First-principles data

Formula; Space group; System; Functional; Remark; Result
ordered ZnSe0.5S0.5; No. 160; -; HSE06; doubtful: the cell may not be fully relaxed; volume 18.1 Å3/atom
KHg2AlS4; I222; -; PBEsol+D3(BJ); doubtful: it includes the strain energy of another functional's geometry; E_form -0.79 eV atom⁻¹
ordered Hf0.5Zr0.5B2; No. 47; -; r2SCAN; -; E_form -1.07 eV atom⁻¹
RuNiSi2 (ruthenium nickel silicide); No. 8; -; optB88-vdW; -; "density of electronic states g(E) within roughly 0.2 eV on either side of the Fermi level 0.312 states/eV per atom; avg. Fermi velocity v_F 3.252 10⁵ m/s"
CoNiAg4; P4/mmm; on the lattice of CoNiCu4; PBEsol; without LO-TO splitting; maximum zone-center phonon frequency (no LO-TO splitting) 389 cm^-1
Ga4AsP3; Cm; -; LDA; doubtful: it includes the strain energy of another functional's geometry; mixing energy relative to GaAs and GaP in the P63mc structure 6.374 meV/atom
NiPt5Co2; I4/mmm; -; OFR2; doubtful: it includes the strain energy of another functional's geometry; E_form -0.07 eV atom⁻¹
Hf-Pd-Ag compound Hf2PdAg; No. 225; -; LDA; -; E_form -0.31 eV atom⁻¹
Zr-Rh-Ni-Ga compound Zr3Rh2NiGa3; No. 189; -; BEEF-vdW; -; volume 16.9 Å3/atom
Zn-Hf-Bi compound ZnHfBi; No. 129; -; PBEsol; -; volume 21.7 Å3/atom
FrInTe2 (francium indium telluride); No. 194; -; HSE06; -; E_form -0.66 eV atom⁻¹
FrRb2TaO4 (francium rubidium tantalum oxide); No. 121; -; MS1; -; conduction-band effective mass 0.47 m_0
Cs2CoS2F; P-3m1; +2.25% uniaxial strain along [0001]; HSE06; -; volume 22.4 Å3/atom
MoWO5 (molybdenum tungsten oxide); No. 107; -; r2SCAN; -; volume 17.6 Å3/atom
SrMg2Ti2O7 (strontium magnesium titanium oxide); No. 44; -2% uniaxial strain along [100]; MACE-MPA-0 (machine-learned potential); -; "energy difference ΔE with respect to the unstrained lattice 2.525 meV/atom; tension-positive uniaxial stress -3.375 GPa"
CaH4Mg3P4; No. 3; -; r2SCAN; doubtful: it relaxed to a cell whose proportions differ from the given one's by over 8%; conduction-band effective mass 0.54 m_0